Simulation summary

MoO2Br2* → MoO2Br* + Br* on Mo(110) precovered with 7.1 CH3/nm², A = 1.12 nm²
functional: harmonic transition-state theory on rev-vdW-DF2
remark: this method missed its lab check on clean surfaces' barriers; only an estimate, as no saddle converged; may be too fast, as any rise to the separated fragments isn't counted
log10 of the forward rate constant in s⁻¹ (200 °C): 6.0
log10 of the forward rate constant in s⁻¹ (300 °C): 7.1
log10 of the forward rate constant in s⁻¹ (400 °C): 7.9
log10 of the reaction probability per collision from the gas (300 °C, if the layer doesn't block it): 0.0